Calculated properties

formula & functional & result \\
\hline
Σ13(134) Cu grain boundary with C at interstitial site 1 and C substituted at the tight site & PET-MAD (a learned potential) & segregation energy normalised per defect -1.16 eV; γGB -0.225 J/m^2; excess volume ΔV/A 0.571 Å \\
Σ7 (0001) twist grain boundary in Ru with vacancies at both its most open site and its most crowded site & DFT-r2SCAN & segregation energy normalised per defect -1.06 eV; γGB 2.44 J/m^2; excess volume ΔV/A 0.527 Å; specific resistance AR 0.7215 fΩ m² \\
Σ17(410) GB of Cu doped with S on the compact Cu site and containing a monovacancy at the spacious site & PET-MAD (a learned potential) & segregation energy normalised per defect -0.473 eV; excess volume ΔV/A 1.26 Å \\
(10-15) ruthenium grain boundary (form 2) containing oxygen impurities in interstitial position 3, on the spacious lattice site and on the compressed lattice site & DFT-r2SCAN & segregation energy normalised per defect -2.32 eV; γGB -1.40 J/m^2; excess volume ΔV/A 1.11 Å; specific resistance AR 0.998 fΩ m² \\
Σ5(210) molybdenum grain boundary with carbon segregated to interstitial site 3 and sulfur to the compressed substitutional site & DFT-r2SCAN & segregation energy normalised per defect -2.32 eV; γGB -1.10 J/m^2; excess volume ΔV/A 1.01 Å; specific resistance AR 1.350 fΩ m² \\
Σ = 17 (223) CSL boundary in copper whose large-volume site is occupied by a substitutional oxygen impurity & PET-MAD (a learned potential) & segregation energy normalised per defect -0.568 eV; γGB 0.367 J/m^2; excess volume ΔV/A 0.520 Å \\
a Σ11(113) grain boundary in Cu with its roomy atom taken out, in a 4-fold cell & PET-MAD (a learned potential, grain ang: 20, relaxed ang: 15) & segregation energy normalised per defect 0.127 eV; γGB 0.844 J/m^2; excess volume ΔV/A 0.375 Å \\
a (10-12) grain boundary in Ru with C in hole 1 and S for its tight atom & PET-MAD (a learned potential) & segregation energy normalised per defect -0.158 eV; excess volume ΔV/A 1.33 Å \\
a Σ3(112) grain boundary in Mo with its tight atom taken out, in a 2-fold cell & r2SCAN (relaxing) & segregation energy normalised per defect -0.52 eV; γGB 2.29 J/m^2; excess volume ΔV/A 0.485 Å; specific resistance AR 0.8604 fΩ m² \\
(11-22) ruthenium grain boundary doped with C interstitially in void 1 and substitutionally on the loosely packed Ru site & DFT-r2SCAN & segregation energy normalised per defect -0.105 eV; excess volume ΔV/A 0.781 Å; specific resistance AR 0.6843 fΩ m² \\
Σ3(112) grain boundary in Mo with O in hole 3 and C for its roomy atom and O for its tight atom & PET-MAD (a learned potential) & segregation energy normalised per defect -1.42 eV; γGB -5.00 J/m^2; excess volume ΔV/A 2.32 Å \\
a Σ5(310) grain boundary in Mo with C in hole 1 and C in hole 2, in a 2-fold cell & r2SCAN (on a learned potential's structure, mesh ang: 32) & segregation energy normalised per defect -1.97 eV; γGB -0.139 J/m^2 \\
Σ13(510) Mo grain boundary with S substituted at the loose site and a vacancy at the tight site & PET-MAD (a learned potential) & segregation energy normalised per defect -2.27 eV; excess volume ΔV/A 0.678 Å \\
a Σ3(111) grain boundary in Rh with S for its roomy atom and F for its tight atom, in a 2-fold cell & PET-MAD (a learned potential) & segregation energy normalised per defect -1.31 eV; γGB -3.30 J/m^2; excess volume ΔV/A 2.06 Å \\
a Σ13(510) grain boundary in Mo with O in hole 1 and O for its roomy atom & DFT-r2SCAN & segregation energy normalised per defect -2.09 eV; γGB -0.687 J/m^2; excess volume ΔV/A 1.34 Å \\
(10-13) grain boundary of Ru interstitially co-doped with C at site 1 and O at site 2 & DFT-r2SCAN & segregation energy normalised per defect -0.847 eV; γGB -0.424 J/m^2; excess volume ΔV/A 0.726 Å \\